Computed values

monoclinic HfO2 in P21/c, Lu on Hf's site next to interstitial Cu, charge +2 by r2SCAN -> 2-atom average of the O net atomic charge (Bader) at 1.4 Å from the defect center -1.17 e, O Bader charge (one atom, 2.3 Å from the defect center) -1.36 e, O Bader charge (one atom, 2.6 Å from the defect center) -1.30 e, Hf Bader charge (one atom, 2.8 Å from the defect center) 2.61 e, O Bader charge (one atom, 2.8 Å from the defect center) -1.37 e, O Bader charge (one atom, 3.0 Å from the defect center) -1.36 e